crystal	space group	method	result
Sc11In9Ga4	Cmmm	r2SCAN	mean Bader basin volume V$_{Bader}$ of Sc 13.3 Å^3; mean Bader basin volume V$_{Bader}$ of In 29.4 Å^3; mean Bader basin volume V$_{Bader}$ of Ga 24.4 Å^3
orthorhombic gadolinium iron oxide (Gd$_{3}$FeO$_{6}$)	Cmc2$_{1}$, #36	r2SCAN+U	m(Fe) -3.73 μB
tetragonal palladium zinc antimonide (Pd$_{9}$Zn$_{2}$Sb)	P4/mmm, #123	r2SCAN	C$_{abs}$/V of a small sphere in water (400–700 nm) 14 μm²/μm³; C$_{abs}$/V of a small sphere in water (700–1350 nm) 3.9 μm²/μm³
trigonal InGe$_{2}$SbTe$_{5}$	P3m1, #156	r2SCAN+rVV10	In 5s projected DOS at the Fermi level (states/eV per In atom) 0.47; In 5p projected DOS at the Fermi level (states/eV per In atom) 0.12; Ge 4s projected DOS at the Fermi level (states/eV per Ge atom) 0.085; Ge 4p projected DOS at the Fermi level (states/eV per Ge atom) 0.085; Sb 5s projected DOS at the Fermi level (states/eV per Sb atom) 0.033; Sb 5p projected DOS at the Fermi level (states/eV per Sb atom) 0.33
triclinic CuC$_{10}$N$_{4}$H$_{4}$S$_{4}$Cl$_{2}$	P$\bar{1}$, #2	r2SCAN+rVV10	mean Bader basin volume V$_{Bader}$ of Cu 11.0 Å^3; mean Bader basin volume V$_{Bader}$ of C 9.3 Å^3; mean Bader basin volume V$_{Bader}$ of N 13.7 Å^3; mean Bader basin volume V$_{Bader}$ of H 6.2 Å^3; mean Bader basin volume V$_{Bader}$ of S 21.9 Å^3; mean Bader basin volume V$_{Bader}$ of Cl 28.6 Å^3
orthorhombic Ca$_{2}$Mg$_{3}$Au$_{9}$ intermetallic	C222, #21	r2SCAN	Ca 3d projected DOS at the Fermi level (states/eV per Ca atom) 0.25; Au 5d projected DOS at the Fermi level (states/eV per Au atom) 0.045
monoclinic calcium silver tin fluoride (CaAg$_{2}$SnF$_{8}$)	P2/m, #10	r2SCAN	m$_{e}$* 0.58 m0
Mn3Pd7Cu2	Fmmm	r2SCAN	number of 3d electrons per manganese atom in filled states 5.4; centre of gravity of the occupied Mn 3d states with respect to the Fermi energy -3.12 eV; number of 4d electrons per palladium atom in filled states 9.4; centre of gravity of the occupied Pd 4d states with respect to the Fermi energy -2.81 eV; number of 3d electrons per copper atom in filled states 9.8; centre of gravity of the occupied Cu 3d states with respect to the Fermi energy -2.30 eV
monoclinic Sc$_{6}$SnSe$_{3}$S$_{2}$	C2/m, #12	r2SCAN	absorptive part of the interband relative permittivity at 3 eV 5.7; absorptive part of the interband relative permittivity at 5 eV 7.6
monoclinic C$_{18}$H$_{30}$O$_{24}$Zn$_{3}$	C2, #5	r2SCAN+rVV10	E$_{f}$ -0.88 eV per atom
tetragonal scandium manganese germanide (Sc$_{2}$MnGe$_{2}$)	P4/mbm, #127	r2SCAN	E$_{f}$ -0.74 eV per atom
monoclinic lanthanum diphosphide (LaP$_{2}$)	Cc, #9	r2SCAN shifted to the HSE06 gap	n(0) 3.61; ε$_{∞}$ 13.0; refractive index at 589 nm 4.55; zero-frequency electronic birefringence Δn(0) 0.075; birefringence at 589 nm 0.322; photon energy hν at the 1 per micron onset of direct absorption 1.41 eV